Calculated properties

According to PBE+D3, CaCu2O2 (I41/amd) (+0.75% shear strain between [110] and [001]) has a theoretical min. direct gap of 1.401 eV. At the r2SCAN+D3(BJ) level, AlGaInP3 (Cm) (biaxial ε_∥ = -0.8%, (100) plane) shows a theoretical min. direct gap of 1.930 eV. At the GW (G0W0 from PBE) level, SnSSe (P6_3mc) (biaxial ε_∥ = +1.5%, (0001) plane) shows a theoretical min. direct gap of 1.462 eV. According to PBEsol, InScYN3 (P3m1) (biaxial ε_∥ = -0.8%, (11-20) plane) has a theoretical min. direct gap of 1.977 eV. According to r2SCAN+rVV10, ZnGe4S5 (I4/mmm) (remark: doubtful: the gap is so narrow that the bands may be crossed or inverted) has a theoretical min. direct gap of 0.333 eV. At the r2SCAN level, Ca3ZrCAs2 (P-6m2) (remark: doubtful: the gap is so narrow that the bands may be crossed or inverted) shows a theoretical min. direct gap of 0.338 eV. At the PW91 level, cesium magnesium fluoride (Pm-3m) shows a theoretical min. direct gap of 6.650 eV. At the GW (G0W0 from PBE) level, Tl3AsSe3 (R3m) (at 1 GPa) shows a theoretical min. direct gap of 0.976 eV. Experimentally, Tl3AsSe3 (R3m) at ambient pressure has a band gap of 1.3 eV. According to PBE, La2HgSnO6 (R-3) has a theoretical min. direct gap of 1.577 eV. According to HSE06@PBE, ordered PbZr0.5Hf0.5O3 (Pmm2) (biaxial ε_∥ = +2%, (001) plane) has a theoretical min. direct gap of 3.506 eV. According to PBE, NiPdCs4As4 (C2/m) has a theoretical min. direct gap of 0.689 eV. At the HSE06@PBE level, SnHf2O6 (P-3m1) shows a theoretical min. direct gap of 4.834 eV.